Within r²SCAN+rVV10, Sb3As (R-3m) is found to have a Sb 5s partial density of states at the Fermi level per eV per Sb atom of 0.045, a Sb 5p partial density of states at the Fermi level per eV per Sb atom of 0.30, an As 4s partial density of states at the Fermi level per eV per As atom of 0.039 and an As 4p partial density of states at the Fermi level per eV per As atom of 0.29.
Cd2MnSe3 (Cc) was studied in r²SCAN+rVV10, where its shortest Mn–Se distance equals 2.52 angstrom and its shortest Cd–Se distance equals 2.64 angstrom.
Rb2PtAuO4 (Amm2) was studied in r²SCAN shifted to the HSE06 gap, where its index of refraction along a at a wavelength of 589 nm equals 0.00, its nb(589 nm) equals 1.65 and its refractive index for 589 nm light polarised parallel to the c-axis equals 2.00.
Within r²SCAN, BaNiZr2N4 (Cmcm) is found to have an average QTAIM charge of Ba of 1.37 e, an average QTAIM charge of Ni of 0.77 e, an average QTAIM charge of Zr of 2.30 e and an average QTAIM charge of N of -1.69 e.
La2Ni3AlGe4 (P-4m2) was studied in r²SCAN, where its shortest Ni–Ge distance equals 2.41 angstrom, its shortest Al–Ge distance equals 2.55 angstrom and its shortest La–Ge distance equals 3.18 angstrom.
Within r²SCAN, SrCu2Ga2Al (Cmcm) is found to have a Sr-site Vzz of -3.19 ×10²¹ V/m², a quadrupole asymmetry parameter for strontium of 0.81, a Sr NQCC (absolute value) of 23.5 MHz, a highest nuclear quadrupole resonance frequency of strontium of 3.70 MHz, a Cu-site Vzz of -1.87 ×10²¹ V/m² and a quadrupole asymmetry parameter for copper of 0.64.
Within r²SCAN+U+rVV10, K2Co(C2O4)2·6H2O (P2_1/c) is found to have an average QTAIM charge of K of 0.89 e, an average QTAIM charge of Co of 1.46 e, an average QTAIM charge of H of 0.62 e, an average QTAIM charge of C of 1.75 e and an average QTAIM charge of O of -1.27 e.
Within r²SCAN+U, CrNbMoO6 (C2/c) is found to have a magnetic moment on the chromium atom of 2.42 μB, a magnetic moment on the niobium atom of 0.06 μB and a magnetic moment on the molybdenum atom of 1.18 μB.
Within r²SCAN, Ti3Mn (Cmcm) is found to have a net magnetic moment μ of 0.3 μB per atom.
Within r²SCAN, K2CrO3(SO4) (P21/c) is found to have an E_hull of 0.0 meV/atom, a cohesive energy of 4.48 eV per atom and a theoretical density of 2.61 g/cm3.
Within r²SCAN, Sc(SO4)Cl (P4/nmm) is found to have a basal-plane hole effective mass of 5.7 m0 and a hole effective mass along c of 8.8 m0.
Ca2PdSn (Amm2) was studied in r²SCAN, where its Ca 3d partial density of states at the Fermi level per eV per Ca atom equals 0.38, its Pd 4d partial density of states at the Fermi level per eV per Pd atom equals 0.17, its Sn 5s partial density of states at the Fermi level per eV per Sn atom equals 0.030 and its Sn 5p partial density of states at the Fermi level per eV per Sn atom equals 0.62.
Within r²SCAN+U, BaSr7Mo8O24 (P2) is found to have a me*[100] of 0.55 m0, an electron effective mass me* along the b direction of 6.8 m0 and an electron effective mass along [001] of 23 m0.
ScCo3Ru3P4 (P-6m2) was studied in r²SCAN, where its occupation n_3p per P atom equals 3.6 and its P 3p-band center vs. EF (occupied states) equals -5.41 eV.
RbNaAuH3 (P6_3/mmc) was studied in r²SCAN, where its E_hull equals 72 meV/atom, its cohesive energy equals 2.27 eV per atom, its theoretical density equals 4.72 g/cm3 and its ΔHf (incl. SOC) equals -0.235 eV per atom.
PbCo2(HPO3)3 (Cm) was studied in r²SCAN+U, where its highest spin moment in any atom-centred sphere equals 2.64 μB.